{"formula": "rhombohedral AlGa6N3P4", "sg": "R3m, rhombohedral", "xc": "r²SCAN", "lattice constant a [Å]": 3.579, "lattice constant c [Å]": 61.55, "density [g/cm³]": 4.460, "mean distance to the nearest neighbour [Å]": 2.102}
{"formula": "hexagonal Hf2CTe", "sg": "P63/mmc, hexagonal", "xc": "PBEsol", "density of states within about 0.2 eV of the Fermi level [states/eV per atom]": 0.208, "shear modulus (Hill average) [GPa]": 108.4, "Young's modulus (Hill average) [GPa]": 264.7, "elastic constant C11 [GPa]": 282.0, "elastic constant C12 [GPa]": 83.08, "elastic constant C13 [GPa]": 99.05}
{"formula": "tetragonal Cu4Cr", "sg": "I4/m, tetragonal", "xc": "LDA", "density of states within about 0.2 eV of the Fermi level [states/eV per atom]": 0.558, "spin polarisation near the Fermi level [%]": 33.45, "largest spin moment on one atom [μB]": 2.942}
{"formula": "L10 CuAu", "sg": "P4/mmm, tetragonal", "xc": "LDA", "density of states within about 0.2 eV of the Fermi level [states/eV per atom]": 0.279, "mean Fermi velocity [10⁵ m/s]": 9.596}
{"formula": "orthorhombic GeSi4C7", "sg": "Amm2, orthorhombic", "xc": "LDA", "theoretical band gap [eV]": 0.0}
{"formula": "rhombohedral SnGeSe2", "sg": "R-3m, rhombohedral", "case": "+1% [11-20] uniaxial strain", "xc": "r²SCAN", "lattice constant c [Å]": 40.33, "density [g/cm³]": 5.862, "mean distance to the nearest neighbour [Å]": 2.892, "shortest distance from Sn to its first shell of neighbours [Å]": 2.975, "longest distance from Sn to its first shell of neighbours [Å]": 2.987, "mean transverse strain [%]": -0.272}
{"formula": "hexagonal SnMnScN", "sg": "P-6m2, hexagonal", "xc": "HSE06", "theoretical band gap [eV]": 0.0}
{"formula": "Ti2CoCuAl4", "sg": "R-3m", "case": "+0.5% biaxial strain in the (11-20) plane", "xc": "r²SCAN", "density of states within about 0.2 eV of the Fermi level [states/eV per atom]": 0.756, "energy relative to the unstrained cell [meV/atom]": 0.252, "mean in-plane stress, positive in tension [GPa]": 0.621}
{"formula": "WPd2Cu", "sg": "Fmmm", "xc": "r²SCAN", "formation energy [eV/atom]": 0.1}
{"formula": "orthorhombic W3V", "sg": "Immm, orthorhombic", "case": "-1.6% (010) biaxial strain", "xc": "r²SCAN", "longest distance from V to its first shell of neighbours [Å]": 2.723, "strain normal to the (010) plane [%]": 1.486}
{"formula": "cubic InAlNb6", "sg": "Pm-3, cubic", "xc": "SCAN", "density of states within about 0.2 eV of the Fermi level [states/eV per atom]": 1.285}
{"formula": "SnCdSeTe", "case": "sheet, biaxially strained in plane by -1%", "xc": "PBEsol", "remark": "doubtful", "electron affinity [eV]": 4.5}
{"formula": "BaAl2O4", "sg": "P6322", "case": "+2.4% biaxial strain in the (0001) plane, other dimensions held", "xc": "PBEsol", "electron effective mass [m_e]": 0.42}
{"formula": "γ-Si3N4", "case": "+1.5% (111) biaxial strain", "xc": "HSE06+BSE", "reflectance at 589 nm [%]": 15.60, "refractive index at 589 nm": 2.306, "expt.": "unstrained Si3N4 (amorphous): refractive index 2.02 (at 633 nm)"}
{"formula": "rhombohedral ZnBa3Se4", "sg": "R-3c, rhombohedral", "xc": "MACE-MPA-0 (machine-learned potential)", "formation energy [eV/atom]": -1.7}
{"formula": "KrF3", "sg": "P21/c", "case": "at 1 GPa", "xc": "r2SCAN+D3(BJ)", "lattice constant a [Å]": 5.977, "lattice constant b [Å]": 7.011, "lattice constant c [Å]": 5.861, "density [g/cm³]": 3.809, "mean distance to the nearest neighbour [Å]": 1.879, "shortest distance from F to its first shell of neighbours [Å]": 1.866}
{"formula": "hexagonal CrMo2N", "sg": "P63/mmc, hexagonal", "xc": "LDA", "density of states within about 0.2 eV of the Fermi level [states/eV per atom]": 1.208, "largest spin moment on one atom [μB]": 0.001}
{"formula": "tetragonal SnTlFe6", "sg": "P4/mmm, tetragonal", "case": "ferromagnetic", "xc": "BEEF-vdW", "density of states within about 0.2 eV of the Fermi level [states/eV per atom]": 0.927, "spin polarisation near the Fermi level [%]": -51.06, "largest spin moment on one atom [μB]": 2.562}
{"formula": "rhombohedral C3H12AlN", "sg": "R3m, rhombohedral", "case": "at 2 GPa", "xc": "HSE06+D3", "theoretical smallest direct gap [eV]": 6.836}
{"formula": "rhombohedral Ge3Sb2Se3Te3", "sg": "R3m, rhombohedral", "xc": "vdW-DF-C09", "theoretical band gap [eV]": 0.0}
{"formula": "rhombohedral SbGaSe2Te", "sg": "R3m, rhombohedral", "case": "at 2 GPa", "xc": "r2SCAN+D3(BJ)", "volume [Å³/atom]": 25}
{"formula": "HfZrTi2Ni2Ru2", "sg": "P-4m2", "xc": "HSE06", "elastic constant C33 [GPa]": 222.4, "elastic constant C44 [GPa]": 52.09, "Poisson's ratio (Hill average)": 0.390, "longitudinal speed of sound in a polycrystal [km/s]": 5.121, "transverse speed of sound in a polycrystal [km/s]": 2.172, "elastic Debye temperature [K]": 294.6}
{"formula": "cubic ZrB12", "sg": "Fm-3m, cubic", "xc": "PBEsol+SOC", "density of states within about 0.4 eV of the Fermi level [states/eV per atom]": 0.100}
{"formula": "rhombohedral ZrTi5CrN7", "sg": "R3m, rhombohedral", "xc": "AM05", "remark": "doubtful: it includes the strain energy of another functional's geometry", "formation energy [eV/atom]": -1.6}